Simulation summary

Calculations on tetragonal intermetallic LiBi in P4/mmm with LAK (remark: not checked against measurements) yield a ballistic conductance per area (across the (001) plane) of 0.434 ×10¹⁵ S/m², a ballistic conductance per area (across the (100) plane) of 0.768 ×10¹⁵ S/m², a ballistic conductance per area (across the (110) plane) of 0.868 ×10¹⁵ S/m², a ballistic conductance per area (across the (101) plane) of 0.710 ×10¹⁵ S/m², a ballistic conductance per area (across the (111) plane) of 0.835 ×10¹⁵ S/m² and a ballistic conductance per area (mean over all planes) of 0.747 ×10¹⁵ S/m². Calculations on K3Au5Tl in Imma (r2SCAN structure, axes a < c < b) with HSE06 yield a ballistic conductance per area (across the (001) plane) of 0.177 ×10¹⁵ S/m², a ballistic conductance per area (across the (100) plane) of 0.214 ×10¹⁵ S/m², a ballistic conductance per area (across the (010) plane) of 0.152 ×10¹⁵ S/m², a ballistic conductance per area (across the (110) plane) of 0.212 ×10¹⁵ S/m², a ballistic conductance per area (across the (101) plane) of 0.203 ×10¹⁵ S/m² and a ballistic conductance per area (across the (011) plane) of 0.171 ×10¹⁵ S/m². Calculations on orthorhombic intermetallic BaSn in Cmcm (r2SCAN cell and atomic positions, with b > a > c) with PBEsol yield a ballistic conductance per area (across the (111) plane) of 0.144 ×10¹⁵ S/m². Calculations on hexagonal close-packed Pb with r2SCAN (remark: not checked against measurements; the lattice has imaginary phonons at 295 K in one or more functionals) yield a ballistic conductance per area (across the (0001) plane) of 0.900 ×10¹⁵ S/m², a ballistic conductance per area (across the (10-10) plane) of 0.830 ×10¹⁵ S/m², a ballistic conductance per area (across the (11-20) plane) of 0.803 ×10¹⁵ S/m², a ballistic conductance per area (across the (10-11) plane) of 0.883 ×10¹⁵ S/m² and a ballistic conductance per area (mean over all planes) of 0.874 ×10¹⁵ S/m². With r2SCAN + SOC, we obtain for tetragonal palladium gallium phosphide (Pd5GaP) in P4/mmm (r2SCAN-optimized geometry) (remark: the lattice has imaginary phonons at 295 K in one or more functionals) a ballistic conductance per area (across the (001) plane) of 0.243 ×10¹⁵ S/m², a ballistic conductance per area (across the (100) plane) of 0.185 ×10¹⁵ S/m², a ballistic conductance per area (across the (110) plane) of 0.193 ×10¹⁵ S/m², a ballistic conductance per area (across the (101) plane) of 0.198 ×10¹⁵ S/m² and a ballistic conductance per area (across the (111) plane) of 0.193 ×10¹⁵ S/m². With HSE06, we obtain for cubic intermetallic LuTl3 in Pm-3m (r2SCAN-optimized geometry) a ballistic conductance per area (across the (001) plane) of 0.695 ×10¹⁵ S/m², a ballistic conductance per area (across the (110) plane) of 0.711 ×10¹⁵ S/m² and a ballistic conductance per area (across the (111) plane) of 0.696 ×10¹⁵ S/m². Calculations on Sr3Sn5 in Cmcm (r2SCAN structure, axes b < a < c) with PBEsol yield a ballistic conductance per area (across the (111) plane) of 0.241 ×10¹⁵ S/m². With LAK, we obtain for B19 MoRh in Pmma (remark: not checked against measurements; the lattice has imaginary phonons at 295 K in one or more functionals) a ballistic conductance per area (across the (111) plane) of 1.27 ×10¹⁵ S/m² and a ballistic conductance per area (mean over all planes) of 1.20 ×10¹⁵ S/m². Calculations on cubic magnesium rhodium arsenide (Mg4Rh7As6) in Im-3m (r2SCAN-optimized geometry) with PBEsol yield a ballistic conductance per area (across the (001) plane) of 0.266 ×10¹⁵ S/m², a ballistic conductance per area (across the (110) plane) of 0.281 ×10¹⁵ S/m² and a ballistic conductance per area (across the (111) plane) of 0.291 ×10¹⁵ S/m². With r2SCAN + SOC, we obtain for CrB-type ZrPt (r2SCAN-relaxed structure, a < c < b) (remark: the lattice has imaginary phonons at 295 K in one or more functionals) a ballistic conductance per area (across the (111) plane) of 0.440 ×10¹⁵ S/m². With HSE06, we obtain for Au3In2 in P-3m1 (r2SCAN structure) (remark: the lattice has imaginary phonons at 295 K in one or more functionals) a ballistic conductance per area (across the (0001) plane) of 0.484 ×10¹⁵ S/m², a ballistic conductance per area (across the (10-10) plane) of 0.592 ×10¹⁵ S/m², a ballistic conductance per area (across the (11-20) plane) of 0.575 ×10¹⁵ S/m² and a ballistic conductance per area (across the (10-11) plane) of 0.579 ×10¹⁵ S/m². Calculations on L12 TiRh3 with LAK (remark: not checked against measurements) yield a ballistic conductance per area (across the (001) plane) of 1.03 ×10¹⁵ S/m², a ballistic conductance per area (across the (110) plane) of 1.02 ×10¹⁵ S/m², a ballistic conductance per area (across the (111) plane) of 1.05 ×10¹⁵ S/m² and a ballistic conductance per area (mean over all planes) of 1.03 ×10¹⁵ S/m². Calculations on cubic yttrium aluminum carbide (Y3AlC) in Pm-3m (r2SCAN-optimized geometry) with r2SCAN + SOC (remark: its Fermi surface is small, so slight doping could change this greatly) yield a ballistic conductance per area (across the (001) plane) of 0.0360 ×10¹⁵ S/m², a ballistic conductance per area (across the (110) plane) of 0.0331 ×10¹⁵ S/m² and a ballistic conductance per area (across the (111) plane) of 0.0335 ×10¹⁵ S/m². Calculations on orthorhombic lutetium iridium silicide (Lu2Ir3Si5) in Ibam (r2SCAN cell and atomic positions, with b > a > c) with HSE06 yield a ballistic conductance per area (across the (001) plane) of 0.287 ×10¹⁵ S/m², a ballistic conductance per area (across the (100) plane) of 0.225 ×10¹⁵ S/m², a ballistic conductance per area (across the (010) plane) of 0.251 ×10¹⁵ S/m², a ballistic conductance per area (across the (110) plane) of 0.249 ×10¹⁵ S/m², a ballistic conductance per area (across the (101) plane) of 0.279 ×10¹⁵ S/m² and a ballistic conductance per area (across the (011) plane) of 0.277 ×10¹⁵ S/m². Calculations on SrRu4Sb12 in Im-3 (r2SCAN structure) with LAK yield a ballistic conductance per area (across the (001) plane) of 0.130 ×10¹⁵ S/m², a ballistic conductance per area (across the (110) plane) of 0.135 ×10¹⁵ S/m² and a ballistic conductance per area (across the (111) plane) of 0.138 ×10¹⁵ S/m². Calculations on hexagonal intermetallic HfPtAl in P-62c (r2SCAN-optimized geometry) with HSE06 yield a ballistic conductance per area (across the (0001) plane) of 0.316 ×10¹⁵ S/m², a ballistic conductance per area (across the (10-10) plane) of 0.157 ×10¹⁵ S/m², a ballistic conductance per area (across the (11-20) plane) of 0.159 ×10¹⁵ S/m² and a ballistic conductance per area (across the (10-11) plane) of 0.248 ×10¹⁵ S/m². With r2SCAN + SOC, we obtain for trigonal intermetallic Li13Sn5 in P-3m1 (r2SCAN-optimized geometry) a ballistic conductance per area (across the (0001) plane) of 0.207 ×10¹⁵ S/m², a ballistic conductance per area (across the (10-10) plane) of 0.329 ×10¹⁵ S/m², a ballistic conductance per area (across the (11-20) plane) of 0.326 ×10¹⁵ S/m² and a ballistic conductance per area (across the (10-11) plane) of 0.321 ×10¹⁵ S/m². With r2SCAN + SOC, we obtain for orthorhombic intermetallic Y2Al in Pnma (r2SCAN cell and atomic positions, with c > a > b) a ballistic conductance per area (across the (001) plane) of 0.316 ×10¹⁵ S/m², a ballistic conductance per area (across the (100) plane) of 0.315 ×10¹⁵ S/m², a ballistic conductance per area (across the (010) plane) of 0.239 ×10¹⁵ S/m², a ballistic conductance per area (across the (110) plane) of 0.279 ×10¹⁵ S/m², a ballistic conductance per area (across the (101) plane) of 0.302 ×10¹⁵ S/m² and a ballistic conductance per area (across the (011) plane) of 0.271 ×10¹⁵ S/m². With PBEsol, we obtain for cubic intermetallic Hg3Tl in Pm-3m (r2SCAN-optimized geometry) a ballistic conductance per area (across the (001) plane) of 0.528 ×10¹⁵ S/m², a ballistic conductance per area (across the (110) plane) of 0.530 ×10¹⁵ S/m² and a ballistic conductance per area (across the (111) plane) of 0.538 ×10¹⁵ S/m². Calculations on tetragonal intermetallic YGa6 in P4/nbm (r2SCAN-optimized geometry) with LAK yield a ballistic conductance per area (across the (001) plane) of 0.185 ×10¹⁵ S/m², a ballistic conductance per area (across the (100) plane) of 0.301 ×10¹⁵ S/m², a ballistic conductance per area (across the (110) plane) of 0.347 ×10¹⁵ S/m², a ballistic conductance per area (across the (101) plane) of 0.269 ×10¹⁵ S/m² and a ballistic conductance per area (across the (111) plane) of 0.311 ×10¹⁵ S/m². With PBEsol, we obtain for D024 TiPt3 in P63/mmc (r2SCAN structure) a ballistic conductance per area (across the (0001) plane) of 0.126 ×10¹⁵ S/m², a ballistic conductance per area (across the (10-10) plane) of 0.0982 ×10¹⁵ S/m², a ballistic conductance per area (across the (11-20) plane) of 0.0984 ×10¹⁵ S/m² and a ballistic conductance per area (across the (10-11) plane) of 0.111 ×10¹⁵ S/m². With RPBE, we obtain for ScPd in Pm-3m (remark: not checked against measurements) a ballistic conductance per area (across the (001) plane) of 0.821 ×10¹⁵ S/m², a ballistic conductance per area (across the (110) plane) of 0.930 ×10¹⁵ S/m², a ballistic conductance per area (across the (111) plane) of 0.979 ×10¹⁵ S/m² and a ballistic conductance per area (mean over all planes) of 0.924 ×10¹⁵ S/m². With HSE06, we obtain for tetragonal lanthanum osmium germanide (LaOsGe3) in I4mm (r2SCAN-optimized geometry) a ballistic conductance per area (across the (001) plane) of 0.452 ×10¹⁵ S/m², a ballistic conductance per area (across the (100) plane) of 0.307 ×10¹⁵ S/m², a ballistic conductance per area (across the (110) plane) of 0.296 ×10¹⁵ S/m², a ballistic conductance per area (across the (101) plane) of 0.345 ×10¹⁵ S/m² and a ballistic conductance per area (across the (111) plane) of 0.318 ×10¹⁵ S/m². With LAK, we obtain for tetragonal molybdenum boride (MoB) in I41/amd (r2SCAN-optimized geometry) a ballistic conductance per area (across the (001) plane) of 0.581 ×10¹⁵ S/m², a ballistic conductance per area (across the (100) plane) of 0.783 ×10¹⁵ S/m², a ballistic conductance per area (across the (110) plane) of 0.764 ×10¹⁵ S/m², a ballistic conductance per area (across the (101) plane) of 0.780 ×10¹⁵ S/m² and a ballistic conductance per area (across the (111) plane) of 0.762 ×10¹⁵ S/m². Calculations on NaTl in Fd-3m (r2SCAN structure) with HSE06 (remark: the lattice has imaginary phonons at 295 K in one or more functionals) yield a ballistic conductance per area (across the (001) plane) of 0.298 ×10¹⁵ S/m², a ballistic conductance per area (across the (110) plane) of 0.290 ×10¹⁵ S/m² and a ballistic conductance per area (across the (111) plane) of 0.294 ×10¹⁵ S/m². Calculations on hexagonal intermetallic LaPd5 in P6/mmm (r2SCAN-optimized geometry) with r2SCAN + SOC yield a ballistic conductance per area (across the (0001) plane) of 0.725 ×10¹⁵ S/m², a ballistic conductance per area (across the (10-10) plane) of 0.482 ×10¹⁵ S/m², a ballistic conductance per area (across the (11-20) plane) of 0.491 ×10¹⁵ S/m² and a ballistic conductance per area (across the (10-11) plane) of 0.683 ×10¹⁵ S/m². Calculations on orthorhombic intermetallic MoPt2 in Immm with r2SCAN (remark: not checked against measurements; the lattice has imaginary phonons at 295 K in one or more functionals) yield a ballistic conductance per area (across the (001) plane) of 0.611 ×10¹⁵ S/m², a ballistic conductance per area (across the (100) plane) of 1.23 ×10¹⁵ S/m², a ballistic conductance per area (across the (010) plane) of 0.762 ×10¹⁵ S/m², a ballistic conductance per area (across the (110) plane) of 1.09 ×10¹⁵ S/m², a ballistic conductance per area (across the (101) plane) of 1.19 ×10¹⁵ S/m² and a ballistic conductance per area (across the (011) plane) of 0.733 ×10¹⁵ S/m². Calculations on Cs7O in P-6m2 (r2SCAN structure) with PBEsol yield a ballistic conductance per area (across the (0001) plane) of 0.113 ×10¹⁵ S/m², a ballistic conductance per area (across the (10-10) plane) of 0.109 ×10¹⁵ S/m², a ballistic conductance per area (across the (11-20) plane) of 0.113 ×10¹⁵ S/m² and a ballistic conductance per area (across the (10-11) plane) of 0.121 ×10¹⁵ S/m². Calculations on NiAs-type ScTe in P63/mmc (r2SCAN-optimized geometry) with LAK (remark: without dispersion, so weakly bound layers or chains may lie too far apart) yield a ballistic conductance per area (across the (0001) plane) of 0.495 ×10¹⁵ S/m², a ballistic conductance per area (across the (10-10) plane) of 0.295 ×10¹⁵ S/m², a ballistic conductance per area (across the (11-20) plane) of 0.311 ×10¹⁵ S/m² and a ballistic conductance per area (across the (10-11) plane) of 0.361 ×10¹⁵ S/m². With PBEsol, we obtain for orthorhombic lanthanum telluride (LaTe3) in Cmcm (r2SCAN-relaxed structure, a < c < b) (remark: without dispersion, so weakly bound layers or chains may lie too far apart) a ballistic conductance per area (across the (001) plane) of 0.472 ×10¹⁵ S/m², a ballistic conductance per area (across the (100) plane) of 0.471 ×10¹⁵ S/m², a ballistic conductance per area (across the (010) plane) of 0.0228 ×10¹⁵ S/m², a ballistic conductance per area (across the (110) plane) of 0.465 ×10¹⁵ S/m², a ballistic conductance per area (across the (101) plane) of 0.393 ×10¹⁵ S/m² and a ballistic conductance per area (across the (011) plane) of 0.465 ×10¹⁵ S/m². With r2SCAN + SOC, we obtain for Zr5CdPb3 in P63/mcm (r2SCAN structure) a ballistic conductance per area (across the (0001) plane) of 0.475 ×10¹⁵ S/m², a ballistic conductance per area (across the (10-10) plane) of 0.184 ×10¹⁵ S/m², a ballistic conductance per area (across the (11-20) plane) of 0.187 ×10¹⁵ S/m² and a ballistic conductance per area (across the (10-11) plane) of 0.403 ×10¹⁵ S/m². With r2SCAN + SOC, we obtain for tetragonal intermetallic Ti2Cd in I4/mmm (r2SCAN-optimized geometry) a ballistic conductance per area (across the (001) plane) of 0.253 ×10¹⁵ S/m², a ballistic conductance per area (across the (100) plane) of 0.398 ×10¹⁵ S/m², a ballistic conductance per area (across the (110) plane) of 0.428 ×10¹⁵ S/m², a ballistic conductance per area (across the (101) plane) of 0.396 ×10¹⁵ S/m² and a ballistic conductance per area (across the (111) plane) of 0.428 ×10¹⁵ S/m².